DFT results

Task: estimate the PET-OMat-S (machine-learned potential) result for Pb2Sn4Zn2SeS7 (space group P1).
Answer: transverse acoustic velocity vT in polycrystalline form 1.633 km/s and θD from elastic constants 180.8 K